Simulation summary

Q: What does r2SCAN give for C15 ZrFe2?
A: The mean on site force constant (Zr) is 149 N/m and the mean on site force constant (Fe) is 156 N/m.

Q: What does r2SCAN give for Ag4MnGe2S7 (Cc)?
A: The vibrational free energy (50 K) is 33 meV/atom, the vibrational free energy (100 K) is 27 meV/atom, the vibrational free energy (200 K) is 4 meV/atom, the vibrational free energy (298 K) is -29 meV/atom, the vibrational free energy (600 K) is -172 meV/atom and the vibrational free energy (1000 K) is -420 meV/atom.

Q: What does r2SCAN give for Ba3Si6O12N2 (P-3) (at T = 300 K)?
A: The frequency below which heat is carried (50%) is 57 cm-1 and the frequency below which heat is carried (90%) is 458 cm-1.

Task: estimate the r2SCAN and r2SCAN+rVV10 result for BaP4Te2 (Pnma).
Answer: electronic permittivity 9.86, ionic permittivity 4.86, refractive index 3.14, birefringence 0.540, reflectance below the gap 0.267 and electronic polarisability 34.1 Å³ per formula unit

Q: What does HSE06 give for the S 2p3/2 core level of Cu2CdSiSe2S2 (C2)?
A: The binding energy from the valence band top is 161.48 eV.

Task: estimate the PBEsol result for ordered NiGe0.25Si0.75 (P2_1/m).
Answer: highest phonon energy 50 meV

Q: What does HSE06 give for electron carriers in PrAuGe (P6_3mc)?
A: The Seebeck coefficient at 300 K (doping 1e+18 per cm³) is -10 μV/K, the Seebeck coefficient at 300 K (doping 1e+19 per cm³) is -10 μV/K, the Seebeck coefficient at 300 K (doping 1e+20 per cm³) is -11 μV/K and the Seebeck coefficient at 300 K (doping 1e+21 per cm³) is -18 μV/K.

Q: What does r2SCAN give for SmTl (Pm-3m)?
A: The strongest Raman line efficiency is 0 ×10⁻⁹ per cm per sr and the total Raman efficiency is 0 ×10⁻⁹ per cm per sr.

Task: estimate the r2SCAN result for Ca3Al2P4 (C2/c) (at T = 300 K).
Answer: frequency below which heat is carried (50%) 61 cm-1 and frequency below which heat is carried (90%) 201 cm-1

Q: What does r2SCAN give for monoclinic Cu2SiS3 (at T = 300 K)?
A: The cubic forces at classical thermal displacements percent of harmonic is 20, the four phonon percent of heat carrying phonons scattering is 13 and the tunnelling percent of conductivity is 3.

Q: What does HSE06 + SOC give for hole-type charge carriers in ordered AgTe0.5S1.5 (Cc)?
A: The Seebeck coefficient at 600 K (doping 1e+18 per cm³) is 715 μV/K, the Seebeck coefficient at 600 K (doping 1e+19 per cm³) is 517 μV/K, the Seebeck coefficient at 600 K (doping 1e+20 per cm³) is 322 μV/K and the Seebeck coefficient at 600 K (doping 1e+21 per cm³) is 146 μV/K.

Task: estimate the r2SCAN + SOC result for electron carriers in boron carbide (B4C) (Cm).
Answer: Seebeck coefficient at 300 K (doping 1e+18 per cm³) -598 μV/K, Seebeck coefficient at 300 K (doping 1e+19 per cm³) -400 μV/K, Seebeck coefficient at 300 K (doping 1e+20 per cm³) -212 μV/K and Seebeck coefficient at 300 K (doping 1e+21 per cm³) -73 μV/K

Q: What does r2SCAN+rVV10 give for InSiSe3 (P-31m) (at T = 300 K)?
A: The frequency below which heat is carried in 100 nm grains (50%) is 42 cm-1 and the frequency below which heat is carried in 100 nm grains (90%) is 94 cm-1.

Task: estimate the r2SCAN+rVV10 result for SrCaAuBi (F-43m).
Answer: rms displacement along one axis at 0 K (Sr) 0.046 Å, rms displacement along one axis at 0 K (Ca) 0.058 Å, rms displacement along one axis at 0 K (Au) 0.053 Å and rms displacement along one axis at 0 K (Bi) 0.037 Å

Task: estimate the r2SCAN+rVV10 result for BaSrSiS4 (P21/m) (at 300 K).
Answer: frequency below which heat is carried (50%) 43 cm-1 and frequency below which heat is carried (90%) 189 cm-1

Task: estimate the r2SCAN result for monoclinic lithium zirconate.
Answer: energy above hull 0.0 meV/atom, cohesive energy 5.85 eV/atom and density 4.19 g/cm³
When it is measured, the density is 4150 kg/m³ (298 K, theoretical density).

Task: estimate the r2SCAN+U result for GaMoO4 (I41md).
Answer: vibrational free energy (50 K) 73 meV/atom, vibrational free energy (100 K) 72 meV/atom, vibrational free energy (200 K) 65 meV/atom, vibrational free energy (298 K) 52 meV/atom, vibrational free energy (600 K) -25 meV/atom and vibrational free energy (1000 K) -181 meV/atom

Task: estimate the r2SCAN+rVV10 result for Sr2HfS4 (P2_1/m) (remark: has imaginary modes; without LO-TO splitting).
Answer: top optical phonon 411 cm-1

Q: What does r2SCAN give for Zn2AlCr3S8 (R-3m) (remark: without LO-TO splitting)?
A: The top optical phonon is 406 cm-1.

Task: estimate the r2SCAN+rVV10 result for 4H-SnS2 (P63mc).
Answer: vibrational free energy (50 K) 39 meV/atom, vibrational free energy (100 K) 36 meV/atom, vibrational free energy (200 K) 21 meV/atom, vibrational free energy (298 K) -5 meV/atom, vibrational free energy (600 K) -124 meV/atom and vibrational free energy (1000 K) -341 meV/atom

Task: estimate the HSE06 + SOC result for electrons in CaZrN2 (R-3m).
Answer: Seebeck coefficient at 600 K (doping 1e+18 per cm³) -563 μV/K, Seebeck coefficient at 600 K (doping 1e+19 per cm³) -366 μV/K, Seebeck coefficient at 600 K (doping 1e+20 per cm³) -180 μV/K and Seebeck coefficient at 600 K (doping 1e+21 per cm³) -54 μV/K

Task: estimate the r2SCAN result for Zn2Sn3O8 (C2/m).
Answer: mean on site force constant (Zn) 156 N/m, mean on site force constant (Sn) 426 N/m and mean on site force constant (O) 220 N/m

Q: What does HSE06 give for the F 1s core level of BaTeF6 (Fdd2)?
A: The binding energy from the valence band top is 680.38 eV.

Q: What does r2SCAN give for Ca3Lu4O9 (R3) (at 600 K)?
A: The lattice thermal conductivity is 1.9 W/(m K), the isotopically pure lattice thermal conductivity is 1.9 W/(m K), the lattice thermal conductivity in 100 nm grains is 1.6 W/(m K), the lattice thermal diffusivity is 0.71 mm²/s, the isochoric heat capacity is 2.73 MJ/(m³ K) and the heat capacity weighted anharmonic linewidth percent of frequency is 7.5.

Q: What does HSE06 + SOC give for electron carriers in Ru3Al2Si3 (P-1)?
A: The Seebeck coefficient at 600 K (doping 1e+18 per cm³) is -464 μV/K, the Seebeck coefficient at 600 K (doping 1e+19 per cm³) is -489 μV/K, the Seebeck coefficient at 600 K (doping 1e+20 per cm³) is -302 μV/K and the Seebeck coefficient at 600 K (doping 1e+21 per cm³) is -142 μV/K.

Q: What does r2SCAN + SOC give for ordered Mg0.5Hg0.5S (P-4m2)?
A: The undoped conductivity over relaxation time (900 K) is 0.00065 ×10¹⁸ per Ω m s.

Q: What does r2SCAN + SOC give for electron carriers in TbCl2F (C2/c)?
A: The Seebeck coefficient at 600 K (doping 1e+18 per cm³) is -752 μV/K, the Seebeck coefficient at 600 K (doping 1e+19 per cm³) is -554 μV/K, the Seebeck coefficient at 600 K (doping 1e+20 per cm³) is -356 μV/K and the Seebeck coefficient at 600 K (doping 1e+21 per cm³) is -168 μV/K.

Q: What does r2SCAN give for AgAuAl2O4 (P-6m2) (at 300 K)?
A: The frequency below which heat is carried (50%) is 117 cm-1 and the frequency below which heat is carried (90%) is 370 cm-1.

Q: What does r2SCAN+U give for Nd2NiMnO6 (P21/c) (at 300 K)?
A: The lattice thermal conductivity within one 100 nm grain (a) is 3.8 W/(m K), the lattice thermal conductivity within one 100 nm grain (b) is 3.3 W/(m K) and the lattice thermal conductivity within one 100 nm grain (c) is 3.8 W/(m K).

Q: What does r2SCAN+rVV10 give for ordered CdSe0.25S0.75 (Pmn2_1) (at T = 300 K)?
A: The frequency below which heat is carried in 100 nm grains (50%) is 39 cm-1 and the frequency below which heat is carried in 100 nm grains (90%) is 97 cm-1.

Q: What does r2SCAN give for CaAg2F8 (I422)?
A: The powder d is 0.00 pm/V and the largest d with pump and harmonic polarised alike is 0.00 pm/V.

Task: estimate the r2SCAN result for bismuth vanadate (BiVO4) (C2) (remark: signs depend on the cell's orientation).
Answer: piezoelectric stress coefficient (e34) 0.96 C/m² and piezoelectric stress coefficient (e36) -0.35 C/m²